First-principles data

HSE06 on r2SCAN geometries predicts that an O atom (bonded to 1 In, 1 Ga and 1 Zn; to 2 Ga and 1 Zn without the defect; 3.00 Å from the defect) at an O vacancy with one H 2.7 Å away (charge -1; as H on metal; the missing O was bonded to 1 In, 1 Ga and 1 Zn; the metals nearest to the vacant site are In at 1.3 Å, Ga at 1.6 Å, Zn at 2.7 Å, In at 3.1 Å and Ga at 3.4 Å) in amorphous InGaZnO4 (cooled at 270 K/ps) (remark: such values missed their lab check; a learned potential made the glass; metals trap two of the electrons, and in HSE06 such forms are almost never as stable as charge +1) has a quadrupole coupling C_Q of ¹⁷O of 3.84 MHz.

r²SCAN gives an O atom (bonded to 1 In and 2 Ga; 3.32 Å from the defect) at an O vacancy with one H 5.5 Å away (charge +1; as H on metal; the missing O was bonded to 1 In and 2 Ga; the metals nearest to the vacant site are Ga at 1.8 Å, Ga at 2.1 Å, In at 2.3 Å, Ga at 2.8 Å and Ga at 3.3 Å) in amorphous In-Ga-Zn-O (In:Ga:Zn = 2:3:1) (remark: such values missed their lab check; a learned potential made the glass) a quadrupole coupling C_Q of ¹⁷O of 4.69 MHz and a field-gradient asymmetry η of 0.48.

r²SCAN predicts that an O atom (bonded to 2 Ga and 1 Zn; to 1 In, 2 Ga and 1 Zn without the defect; 3.89 Å from the defect) at an O vacancy holding one H (charge -1; as H on metal; the missing O was bonded to 1 In, 1 Ga and 2 Zn; nearest metals Zn at 1.9 Å, Zn at 2.0 Å, Ga at 2.2 Å, In at 2.2 Å and Ga at 3.4 Å) in amorphous In-Ga-Zn-O (In:Ga:Zn = 1:4:1) (remark: such values missed their lab check; a learned potential made the glass; metals trap two of the electrons, and in HSE06 such forms are almost never as stable as charge +1; includes a lasting rearrangement of the glass; the sign means little, as η is near 1) has a quadrupole coupling C_Q of ¹⁷O of 3.87 MHz and a field-gradient asymmetry η of 0.91.

r²SCAN gives an O atom (bonded to 4 In at 2.12 to 2.62 Å) in a-In-Zn-O (cation ratio In:Zn = 5:1) (melt-quench model no. 3, without defects) (remark: such values missed their lab check; a learned potential made the glass) a quadrupole coupling C_Q of ¹⁷O of 3.73 MHz and a field-gradient asymmetry η of 0.29.

r²SCAN predicts that an O atom (bonded to 2 In, 1 Ga and 2 Zn; 3.07 Å from the defect) at an O vacancy (charge +2; the missing O was bonded to 2 In and 1 Zn; nearest metals In at 2.3 Å, In at 2.5 Å, Zn at 2.8 Å, Ga at 2.9 Å and Ga at 3.0 Å) in amorphous In-Ga-Zn oxide (In:Ga:Zn = 2:1:3) (remark: such values missed their lab check; a learned potential made the glass; the sign means little, as η is near 1) has a quadrupole coupling C_Q of ¹⁷O of 3.33 MHz and a field-gradient asymmetry η of 0.92.

LAK on r2SCAN geometries predicts that an O atom (bonded to 1 Ga and 3 Zn; 3.89 Å from the defect) at an O vacancy (charge 0; the missing O was bonded to 2 Ga and 1 Zn; nearest metals Zn at 1.5 Å, Ga at 1.9 Å, Ga at 2.4 Å, Zn at 3.2 Å and Zn at 3.4 Å) in amorphous Ga-Zn oxide (Ga:Zn = 1:2) (remark: such values missed their lab check; a learned potential made the glass; the sign means little, as η is near 1) has a quadrupole coupling C_Q of ¹⁷O of -1.85 MHz.

HSE06 on r2SCAN geometries gives an O atom (bonded to 3 In and 1 Ga; 3.54 Å from the defect) at interstitial H (charge +1; as a hydroxyl; nearest metals In at 2.6 Å, In at 2.6 Å, In at 2.6 Å, In at 2.8 Å and In at 3.2 Å) in a-In-Ga-O (cation ratio In:Ga = 3:1) (remark: such values missed their lab check; a learned potential made the glass; includes a lasting rearrangement of the glass) a quadrupole coupling C_Q of ¹⁷O of 3.05 MHz.

r²SCAN predicts that an O atom (bonded to 2 In and 2 Ga; 2.82 Å from the defect) at interstitial H (charge -1; as H on metal; nearest metals Zn at 1.8 Å, In at 1.8 Å, Zn at 3.2 Å, Ga at 3.4 Å and Ga at 3.7 Å) in amorphous In-Ga-Zn-O (In:Ga:Zn = 4:1:1) (remark: such values missed their lab check; a learned potential made the glass; usually not the lowest form at this charge; includes a lasting rearrangement of the glass) has a quadrupole coupling C_Q of ¹⁷O of -3.76 MHz and a field-gradient asymmetry η of 0.46.